DFT results

chalcopyrite CuGaSe2(110) surface (space group I-42d, #122), 4.0 Å thick film | r²SCAN | surface energy per unit area: 0.36 J m⁻²
Cs2MoO2S2(001) surface (space group C2/c, #15), 8.7 Å thick film | SG4 (remark: doubtful: it includes the strain energy of another functional's geometry) | surface energy per unit area: 0.09 J m⁻²
AgMnBr3 (space group C2/m), (110) surface, 11.5 Å film | r²SCAN | surface energy per unit area: 0.16 J m⁻²
YPt2Si(100) surface (space group Pnma, #62), 7.3 Å thick film | HSE (remark: doubtful: it includes the strain energy of another functional's geometry) | surface energy per unit area: 1.92 J m⁻²
Cs2Al2P2S(110) surface (space group C2/m, #12), 11.2 Å thick film | SevenNet-l3i5 (machine-learned potential) | surface energy per unit area: 0.29 J m⁻²
W2PtPd3(110) surface (space group Pmm2, #25), 4.5 Å thick film | r²SCAN+SOC (remark: doubtful: it includes the strain energy of another functional's geometry) | surface energy per unit area: 2.02 J m⁻²
TiCoGe(100) surface (space group Pnma, #62), 12.3 Å thick film | DFT-LDA (remark: doubtful: it includes the strain energy of another functional's geometry) | surface energy per unit area: 2.38 J m⁻²
KSrBr3(110) surface (space group Cmcm, #63), 12.6 Å thick film | vdW-DF-C09 (remark: doubtful: it includes the strain energy of another functional's geometry) | surface energy per unit area: 0.41 J m⁻²
Al5P3AsSb(11-20) surface (space group R3m, #160), 8.0 Å thick film | GGA-PBEsol | surface energy per unit area: 0.75 J m⁻²
MgHg4STe4(100) surface (space group I-4m2, #119), 9.1 Å thick film | r²SCAN+D3(BJ)-ATM | surface energy per unit area: 0.27 J m⁻²
IrCo5(10-10) surface (space group P-62m, #189), 11.3 Å thick film | PET-OMat-S (machine-learned potential) | surface energy per unit area: 2.49 J m⁻²
Ru5Pt4(110) surface (space group I4/mmm, #139), 11.5 Å thick film | r²SCAN+SOC (remark: doubtful: it includes the strain energy of another functional's geometry) | surface energy per unit area: 2.33 J m⁻²